Computed values

According to transition-state theory on RPBE with PBEsol's prefactor, a single adatom of Mn at a step of type A (square microfacet) on Ru(0001) (remark: the same calculation in r2SCAN+rVV10 missed its lab check on barriers) has a downhill hop rate across the step edge, per path, 25 °C of 910000 s⁻¹, a downhill hop rate across the step edge, per path, 100 °C of 1.8e+07 s⁻¹, a downhill hop rate across the step edge, per path, 250 °C of 5.5e+08 s⁻¹ and a downhill hop rate across the step edge, per path, 400 °C of 3.7e+09 s⁻¹.
According to transition-state theory on RPBE with r2SCAN+rVV10's prefactor, a single adatom of Rh at a step of type A (square microfacet) on Ag(111) (remark: the same calculation in r2SCAN+rVV10 missed its lab check on barriers; the adatom is metastable, as it's lower once it enters or rearranges the surface) has a downhill hop rate across the step edge, per path, 25 °C of 3.0 s⁻¹, a downhill hop rate across the step edge, per path, 100 °C of 710 s⁻¹, a downhill hop rate across the step edge, per path, 250 °C of 360000 s⁻¹ and a downhill hop rate across the step edge, per path, 400 °C of 1.1e+07 s⁻¹.
At the transition-state theory on RPBE level, a single Sb adatom at a close-packed step of fcc Co(100) (remark: the same calculation in r2SCAN+rVV10 missed its lab check on barriers) shows a downhill hop rate across the step edge, per path, 25 °C of 0.00095 s⁻¹, a downhill hop rate across the step edge, per path, 100 °C of 1.2 s⁻¹, a downhill hop rate across the step edge, per path, 250 °C of 3900 s⁻¹ and a downhill hop rate across the step edge, per path, 400 °C of 340000 s⁻¹.
At the transition-state theory on RPBE with r2SCAN+rVV10's prefactor level, a single adatom of Sn at a step of type A (square microfacet) on Os(0001) (remark: the same calculation in r2SCAN+rVV10 missed its lab check on barriers; only a scale, as the barrier is under 3 kT) shows a downhill hop rate across the step edge, per path, 25 °C of 3.8e+11 s⁻¹, a downhill hop rate across the step edge, per path, 100 °C of 4.7e+11 s⁻¹, a downhill hop rate across the step edge, per path, 250 °C of 5.9e+11 s⁻¹ and a downhill hop rate across the step edge, per path, 400 °C of 6.8e+11 s⁻¹.
According to transition-state theory on RPBE with r2SCAN+rVV10's prefactor, one adsorbed zirconium atom at a step with a triangular microfacet (B type) on the (111) surface of copper (remark: the same calculation in r2SCAN+rVV10 missed its lab check on barriers; the adatom is metastable, as it's lower once it enters or rearranges the surface) has a downhill hop rate across the step edge, per path, 25 °C of 4.4e-05 s⁻¹, a downhill hop rate across the step edge, per path, 100 °C of 0.092 s⁻¹, a downhill hop rate across the step edge, per path, 250 °C of 570 s⁻¹ and a downhill hop rate across the step edge, per path, 400 °C of 72000 s⁻¹.
According to transition-state theory on RPBE, an isolated Bi adatom at a close-packed step edge of Ni(100) (remark: the same calculation in r2SCAN+rVV10 missed its lab check on barriers) has a downhill hop rate across the step edge, per path, 25 °C of 0.00028 s⁻¹, a downhill hop rate across the step edge, per path, 100 °C of 0.41 s⁻¹, a downhill hop rate across the step edge, per path, 250 °C of 1700 s⁻¹ and a downhill hop rate across the step edge, per path, 400 °C of 170000 s⁻¹.
At the transition-state theory on RPBE with r2SCAN+rVV10's prefactor level, a single adatom of Ni at a step of type A (square microfacet) on Au(111) (remark: the same calculation in r2SCAN+rVV10 missed its lab check on barriers) shows a downhill hop rate across the step edge, per path, 25 °C of 100000 s⁻¹, a downhill hop rate across the step edge, per path, 100 °C of 3.4e+06 s⁻¹, a downhill hop rate across the step edge, per path, 250 °C of 1.8e+08 s⁻¹ and a downhill hop rate across the step edge, per path, 400 °C of 1.6e+09 s⁻¹.